{"compound": "hydroxylated m-HfO2(001) at a bridging OH coverage of 7.6 nm⁻²", "system": "N atom (bonded to 2 H and C, and to Hf of the surface; donating an H bond to O) of intact adsorbed aniline, adsorbed at an areal density of 0.95/nm²", "method": "r2SCAN ΔSCF on r2SCAN+rVV10 geometries", "remark": "not checked against measurements", "N 1s core-level shift (CLS) referenced to N bonded to 2 H and C in a free aniline molecule [eV]": -0.33, "initial-state part of the N 1s shift (relative to N bonded to 2 H and C in gaseous aniline) [eV]": 1.15, "final-state (screening) part of the N 1s shift (relative to N bonded to 2 H and C in gaseous aniline) [eV]": -1.48}
{"compound": "the reaction Hf(NH2)I3* → HfI3* + NH2* on Hf/N-terminated HfN(100)", "method": "harmonic transition-state theory on r2SCAN+rVV10//rev-vdW-DF2", "remark": "the same calculation in rev-vdW-DF2 missed its lab check on barriers", "log₁₀ of the forward rate constant kf (s⁻¹) at 200 °C": -2.7, "log₁₀ of the forward rate constant kf (s⁻¹) at 300 °C": 0.0, "log₁₀ of the forward rate constant kf (s⁻¹) at 400 °C": 2.0, "lg(k_rev/s⁻¹) at 300 °C, site-normalised, unit coverages": 10.3}
{"compound": "amorphous In-Ga oxide (In:Ga = 2:1)", "system": "O atom (neighbours In at 2.07 Å (which has 6 O), In at 2.09 Å (6 O), In at 2.13 Å (6 O)), defect-free, quenched sample 7, 1 eV broadening, energy scale calibrated to ZnO's measured peak", "method": "r2SCAN with a full core hole", "remark": "such values missed their lab check; a learned potential made the glass", "X-ray absorption onset E_onset at the O K edge (0.25 Mb criterion) [eV]": 531.53, "O K-edge XAS centroid (528–548 eV) [eV]": 538.57, "O K-edge XANES peak energy (peak 1 of 2) [eV]": 533.3, "O K-edge NEXAFS peak energy (2nd peak out of 2) [eV]": 545.9}
{"compound": "NiAl", "space_group": "Pm-3m", "system": "random substitution of aluminum by boron, 12% of Al sites, equivalent to 6.1 per 100 total lattice sites", "method": "GGA-PBEsol", "remark": "many defects may have changed form on relaxing", "DOS at EF [states/(eV atom)]": 0.38}
{"compound": "clean W(110)", "system": "surface W atom (bonded to H and 10 W, and to 2 C of the adsorbate; 0.1 Å above the adsorbate-free surface's top heavy atom) beside reacted SiH2(NEt2)2 (split into C8H21N2Si (on W) and H (on W)), adsorbed at an areal density of 0.67/nm²", "method": "PBEsol ΔSCF on r2SCAN+rVV10 geometries", "remark": "its lab check passed, but had no case like this; other products may be lower", "binding energy of the W 4f7/2 photoemission line (zero at the Fermi level, calibrated using one measured line) [eV]": 31.44, "EB(W 4f7/2) − EB(substrate W 4f7/2) [eV]": 0.05}
{"compound": "bixbyite Y2O3", "system": "complex formed by an aluminum-on-yttrium substitution and an aluminum-on-yttrium substitution (Al_Y–Al_Y), charge 0, on the Y site with 6 O at 2.25 to 2.33 Å and the Y site with 6 O at 2.28 Å, atom: Al with 4 O at 1.82 to 1.89 Å, part of the defect", "method": "r2SCAN meta-GGA", "QTAIM atomic charge of Al in the ground state [e]": 2.48}
{"compound": "γ-InSe:Zn (R3m) with 2% of In replaced by Zn (3.4 × 10^20 cm^-3)", "system": "bulk layered, fixed cell of the undoped crystal (r2SCAN+rVV10), periodic neutral dopants, lower-half site (along z) with 3 Se and 1 In nearest neighbors, 3m site, SOC excluded", "method": "TASK on r2SCAN+rVV10 geometries", "remark": "not checked against measurements; another form is close in energy, and other methods may prefer it", "doping-induced valence band edge shift (aligned at the host cores) [eV]": 0.073, "retained spectral weight at the valence band maximum (VBM) [%]": 95, "zinc character of the valence band edge [%]": 1.6, "change in CBM energy due to doping, with the host atom cores as reference [eV]": 0.036, "unfolded spectral weight of the conduction band minimum [%]": 99, "percentage contribution of zinc to the conduction band minimum (CBM) [%]": 0.3}
{"compound": "gaseous BOF2", "system": "name: difluorooxoboron", "method": "binary-encounter-Bethe (BEB) theory on G0W0 levels//ωB97X-D3(BJ)", "remark": "not checked against measurements", "electron energy at which the ionization cross section peaks [eV]": 114}
{"compound": "amorphous In-Ga-Zn oxide (In:Ga:Zn = 5:1:3)", "system": "In atom (bonded to 6 O at 2.16 to 2.57 Å), defect-free, quenched sample 6", "method": "r2SCAN with semicore states", "remark": "such values missed their lab check, which had only other elements; a learned potential made the glass", "¹¹⁵In quadrupolar coupling constant C_Q [MHz]": -161}
{"compound": "dimerized Ge(100)-(2×1) with one terminal Ge-F bond per dimer atom", "system": "etch step (*Ge)2(*GeF)GeF + H2O(g) + H2O(g) → (*Ge)2(*GeF)Ge(OH) + HF(g) + H2O(g) (H2O replacing F, with a second H2O as the proton's relay), 1.28 nm² surface cell", "method": "RPBE//r2SCAN+rVV10", "remark": "not checked against measurements", "pre-reaction coadsorption energy of the two molecules (negative values indicate binding) [eV]": -0.34, "reaction energy from separated reactants to separated products [eV]": 0.21, "E(adsorbed products) − E(separated reactants) [eV]": -0.29, "combined desorption energy of the two volatile products [eV]": 0.51}
{"compound": "solid Fe(C5H4tBu)(P5)", "system": "molecular solid, space group: Pnma, formula units per primitive cell: 12", "method": "rev-vdW-DF2", "calculated density [g/cm³]": 1.651, "shortest unit-cell edge [Å]": 11.344, "intermediate unit cell dimension [Å]": 15.077, "length of the longest crystallographic axis [Å]": 23.425}
{"compound": "reaction Rh(acac)(cod)* → Rh(cyclo[CCH2CH2CHCHCH2CH2CH])(acac)* + H* on Rh(211) precovered with 11.2 B per nm²", "system": "1.78 nm² cell, acac: acetylacetonate, cod: 1,5-cyclooctadiene", "method": "r2SCAN+rVV10//rev-vdW-DF2", "remark": "the same calculation in rev-vdW-DF2 missed its lab check on clean surfaces' barriers; the surface itself rearranges; the slab's lower magnetic state isn't used", "Ea from the adsorbed reactant [eV]": 0.49}